Simulation summary

crystal & case & theory & remark & log10 of the barrier-crossing rate in s⁻¹ per vacant site from the gas phase at 100 °C and 1 Torr & log10 of the barrier-crossing rate in s⁻¹ per vacant site from the gas phase at 200 °C and 1 Torr & log10 of the barrier-crossing rate in s⁻¹ per vacant site from the gas phase at 300 °C and 1 Torr & log10 of the barrier-crossing rate in s⁻¹ per vacant site from the gas phase at 400 °C and 1 Torr & common logarithm of the rate coefficient in s⁻¹ for reaction from the adsorbed state at T = 100 °C & common logarithm of the rate coefficient in s⁻¹ for reaction from the adsorbed state at T = 200 °C \\
\hline
SiO$_{2}$(101) (α-cristobalite, 4.9 single silanols/nm²) & reaction O-Sn(tBu)(NMe2)2* + H2O → O-Sn(tBu)(NMe2)(OH)* + HNMe2 (co-reactant's ligand exchange; following O-H* + Sn(tBu)(NMe2)3 → O-Sn(tBu)(NMe2)2* + HNMe2; the grafted Sn is bonded to one O of the surface), simulation cell of area 1.63 nm² & transition-state theory on HSE06-D3(BJ)//r²SCAN+rVV10 with a CCSD(T) cluster correction & r2SCAN+rVV10 missed its lab check on barriers; the products lie above the transition state & 4.9 & 4.2 & 3.7 & 3.4 & 6.8 & 7.9 \\